Computed values

## IrRhCoNi [R3m], (112̄0)-oriented surface, 5.3 Å film
hybrid DFT (HSE06) results
net magnetic moment μ: 1.33 μ_B/atom